1. gaseous CHF2Cl, name: chlorodifluoromethane: ωB97M-V//ωB97X-D3(BJ) (remark: not checked against measurements) AEA (anion consists of loosely bound fragments) 0.44 eV
2. thermal ALD of Ru on Ru(10-15) from Ru(C6H6)(chd), then HCOOH, doses: 10 Pa for 2 s then 100 Pa for 10 s, with 5 s purges, chd: 1,3-cyclohexadiene: a mean-field microkinetic model on rev-vdW-DF2 (worse than guessing on published processes) (remark: this model missed its lab check; every site acts as a step edge in the model; the precursor already loosens a ligand as it lands; the model has no sink for the precursor's carbon, so any that stays limits growth; no growth of Ru, with solid C favoured; that may be false, as this functional puts deposition too far uphill) net Ru deposition per ALD cycle at 200 °C 0.00 atoms/nm²
3. amorphous 1:3:2 indium-gallium-zinc oxide, H atom (neighbours Zn at 1.64 Å (which has 3 O), Zn at 1.71 Å (2 O); nearest O at 2.62 and 2.63 Å) at an O vacancy holding one H (charge -1; as H on metal; the missing O was bonded to 1 In, 1 Ga and 1 Zn; nearest metals Zn at 1.5 Å, Ga at 1.6 Å, In at 2.4 Å, Ga at 3.1 Å and Zn at 3.3 Å): LAK on r2SCAN geometries (remark: such values missed their lab check, which had only other elements; a learned potential made the glass; the structure isn't a minimum in HSE06; metals trap two of the electrons, and in HSE06 such forms are almost never as stable as charge +1) C_Q(²H) 0.090 MHz, asymmetry ηQ of the quadrupole coupling tensor 0.07
4. reaction star-C4* → CCC* + C* on Si-terminated C54-TiSi2(111), star-C4: three bare carbon atoms around a fourth: rev-vdW-DF2 (remark: this method missed its lab check; the surface itself rearranges) intrinsic activation energy of the surface step, from the adsorbed reactant 0.99 eV